Q: What does HSE06 give for CdO16Sn12Sr3 (space group No. 143)?
A: The calculated bandgap energy is 2.42 eV.

Q: What does evGW0 give for Mg2O3Zn (space group No. 12)?
A: The calculated bandgap energy is 6.38 eV.

Task: estimate the HSE06 result for BaCu2O5Sc2Se2Sr2 (space group No. 139).
Answer: calculated bandgap energy 2.84 eV

Q: What does r2SCAN give for Hf3N16Na4Ti9 (space group No. 1)?
A: The calculated bandgap energy is 0.00 eV.

Task: estimate the HSE06 result for BeCdO2 (space group No. 33).
Answer: calculated bandgap energy 2.95 eV

Task: estimate the r2SCAN result for Ba3NbO13Sc4Sr2 (space group No. 2).
Answer: calculated bandgap energy 0.29 eV

Q: What does r2SCANh give for Ga15ReN16 (space group I-43m)?
A: The calculated bandgap energy is 0.23 eV.

Task: estimate the r2SCAN result for Ir2LiTa (space group No. 225).
Answer: calculated bandgap energy 0.00 eV

Q: What does G0W0 with spin-orbit coupling give for lithium metastannate (Li2SnO3) (space group No. 70)?
A: The calculated bandgap energy is 6.06 eV.

Task: estimate the HSE06+D3 result for S5Sn3W (space group No. 7).
Answer: calculated bandgap energy 0.91 eV

Task: estimate the rev-vdW-DF2 result for PtGaSe3 (space group P-3m1).
Answer: calculated bandgap energy 0.40 eV

Task: estimate the r2SCAN result for Ca3Ga2Te2O12 (space group I41/acd).
Answer: calculated bandgap energy 3.07 eV

Task: estimate the HSE06 result for AlCsRbS4Tl (space group No. 5).
Answer: calculated bandgap energy 3.04 eV

Q: What does r2SCAN give for Mg4MnN6Ta (space group No. 43)?
A: The calculated bandgap energy is 0.00 eV.

Q: What does GW (G₀W₀@r2SCAN) give for S3ScSeSiTl (space group No. 4) (start: r²SCAN)?
A: The calculated bandgap energy is 3.48 eV.

Q: What does r2SCAN+U give for Ca3Mo2O12Si3 (space group No. 230)?
A: The calculated bandgap energy is 3.52 eV.

Q: What does HSE06 give for BPH (space group P-3m1)?
A: The calculated bandgap energy is 3.05 eV.

Task: estimate the PBEsol result for B2BrCo4La3Si2 (space group No. 119).
Answer: calculated bandgap energy 0.00 eV

Task: estimate the r2SCAN result for Mo6TlB6 (space group P-4m2).
Answer: calculated bandgap energy 0.00 eV

Task: estimate the HSE06 with spin-orbit coupling result for Be2CuGaTe4 (space group No. 121).
Answer: calculated bandgap energy 1.34 eV

Task: estimate the G0W0 with spin-orbit coupling result for S5Sc4Te (space group No. 12).
Answer: calculated bandgap energy 1.55 eV

Task: estimate the HSE06 result for bismuth sesquioxide (Bi2O3) (space group No. 5).
Answer: calculated bandgap energy 3.19 eV
In the lab, Bi2O3 (phase not stated) shows a band gap of 2.8 eV (300 K, direct).

Task: estimate the HSE06 result for CuRb3Si4 (space group No. 59).
Answer: calculated bandgap energy 1.62 eV

Task: estimate the r2SCAN result for Al4Ga3Li7MgO15 (space group No. 12).
Answer: calculated bandgap energy 5.50 eV

Q: What does LDA give for CoTe (space group P4/nmm)?
A: The calculated bandgap energy is 0.00 eV.

Task: estimate the r2SCAN result for FO4Y3 (space group No. 36).
Answer: calculated bandgap energy 4.39 eV

Q: What does r2SCAN+U give for titanium niobate (TiNb2O7) (space group No. 12)?
A: The calculated bandgap energy is 2.11 eV.

Q: What does HSE06 give for orthorhombic CaO3V (space group No. 62)?
A: The calculated bandgap energy is 2.09 eV.

Q: What does r2SCAN+U+rVV10 give for CoHPO3·H2O (space group No. 29)?
A: The calculated bandgap energy is 3.48 eV.

Q: What does HSE06 give for LiDyO2 (space group R-3m) (remark: 4f levels left out)?
A: The calculated bandgap energy is 5.90 eV.

Q: What does r2SCAN give for AlCsLa8O40Ta8Ti3 (space group No. 2)?
A: The calculated bandgap energy is 3.17 eV.

Q: What does GW (G₀W₀@r2SCAN) give for RhBO3 (space group R-3c) (start: r²SCAN)?
A: The calculated bandgap energy is 2.66 eV.